When Al6GaBAs8 (P3m1) is calculated with MS2 (remark: doubtful: it includes the strain energy of another functional's geometry), the formation energy referenced to the P3m1 phases of Al3GaAs4 and Al3BAs4 is 10.07 meV per atom.